First-principles data

[r2SCAN] Y6InAl5 in Immm: mean Y Bader volume = 17.9 Å³, mean In Bader volume = 31.8 Å³, mean Al Bader volume = 29.6 Å³
[r2SCAN] NbPS in Immm: sulfur electric field gradient (V_zz) = -4.68 ×10²¹ V/m², sulfur electric field gradient (EFG) asymmetry parameter = 0.33, modulus of the sulfur nuclear quadrupole coupling e²Qq/h = 7.85 MHz, position of the highest-frequency peak in the sulfur NQR spectrum = 3.99 MHz
[r2SCAN] Ga5PtPdSr in Imm2: single-crystal elastic constant C44 = 37.7 GPa, single-crystal elastic constant C55 = 35.2 GPa, single-crystal elastic constant C66 = 46.0 GPa
[r2SCAN] AgCuRh2Sc4 in R-3m: Sc-3d N(E_F) per eV per Sc atom = 0.64, Rh-4d N(E_F) per eV per Rh atom = 0.36, Cu-3d N(E_F) per eV per Cu atom = 0.12, Ag-4d N(E_F) per eV per Ag atom = 0.082
[r2SCAN + spin-orbit coupling] C20H36Sn2 in P-1: VB spin splitting = 0.00 meV, spin-splitting coefficient α_VB = 0.00 eV Å, conduction-band spin splitting = 0.00 meV, coefficient α of the linear-in-k spin splitting in the conduction band = 0.00 eV Å
[r2SCAN] Mg3SeO6 in R-3: shortest Se–O bond length = 1.80 angstrom, shortest Mg–O bond length = 2.03 angstrom
[r2SCAN] Cr3ScMg2S8 in R-3m: electron effective mass in the ab plane = 0.93 m0, conduction-band effective mass along c = 7.5 m0
[r2SCAN] CuBaAs2 in Cmcm: Ba-5d N(E_F) per eV per Ba atom = 0.12, Cu-3d N(E_F) per eV per Cu atom = 0.14, As-4s N(E_F) per eV per As atom = 0.030, As-4p N(E_F) per eV per As atom = 0.37
[r2SCAN+rVV10] Cs6BaBr8 in R-3: mean Cs Bader volume = 38.8 Å³, mean Ba Bader volume = 27.6 Å³, mean Br Bader volume = 45.0 Å³
[r2SCAN+rVV10 shifted to the HSE06 gap] MgCaNa2Sb2 in Pmc2_1: refractive index extrapolated to infinite wavelength = 2.95, clamped-ion dielectric permittivity ε(∞) = 8.70, real part of the complex refractive index at 589 nm = 3.66, long-wavelength birefringence = 0.044, optical birefringence at 589 nm = 0.146, direct optical absorption onset E_onset at 1 μm⁻¹ = 1.78 eV
[r2SCAN] AlPd5Y in P4/mmm: colour parameter L* = 78, CIE 1976 a* coordinate = -2, CIE 1976 b* coordinate = 0.00, chroma (C*_ab) = 2
[r2SCAN] CuAg2CaF6 in P2_1/c: atomic volume = 14 A^3/atom
[r2SCAN] Sn4IrLi in I4/mcm, Sn-119 Moessbauer spectrometry: δ(Sn) relative to CaSnO3 or SnO2 = 2.13 mm/s, quadrupole splitting (QS) at the Sn site = 0.60 mm/s, tin electric field gradient (V_zz) = -6.41 ×10²¹ V/m², tin electric field gradient (EFG) asymmetry parameter = 0.90
[r2SCAN] Tb2Co2I in P63/mmc: ρλ product along the least favorable axis = 97.6 ×10⁻¹⁶ Ω m², spin polarization of the current = 20 %
[r2SCAN] SnZr2SiTe2 in P-4m2: interband contribution to ε_2 at 3 eV = 17, interband contribution to ε_2 at 5 eV = 13
[r2SCAN+U] Mo2Si4O7(PO4)4 in P-1: bulk modulus B = 32 GPa